First-principles data

[YF$_3$(H$_2$O)$_4$] (solvent: water), capped octahedral, singlet
functional: ωB97M-V/SMD//B3LYP-D4 with no outer waters
lowest Y–F WBI: 0.54
largest Wiberg index of any bond between yttrium and fluorine: 0.56
minimum Y–water Wiberg bond order: 0.25
largest Y–O(water) Wiberg bond index: 0.27